Computed values

Ag2CdSiS3Te (space group Pm, #6) was studied in LDA (remark: doubtful: it includes the strain energy of another functional's geometry), where its total energy with respect to the Cm-ordered phase equals 10.84 meV atom⁻¹.

CdPb4S4Se (space group R3m, #160) was studied in r2SCAN, where its average volume per atom equals 25.9 Å3/atom.

AuSn2Te3 (space group Immm, #71) was studied in r2SCAN, where its crystal density equals 7.895 g/cm^3, its avg. NN distance r_NN equals 3.014 Å, its unit-cell parameter a equals 4.357 Å, its b lattice parameter equals 6.150 Å, its c lattice constant equals 12.83 Å and its average Au-site bond length (6 nearest neighbors) equals 2.990 Å.

Within HSE06, CsKMoOF5 (space group Imm2, #44) ((010) plane strained biaxially by +1%) is found to have a unit-cell parameter a of 6.439 Å, a b lattice parameter of 6.282 Å, a c lattice constant of 9.352 Å, a crystal density of 3.327 g/cm^3, an avg. NN distance r_NN of 2.131 Å and a shortest Cs nearest-neighbour distance of 3.141 Å.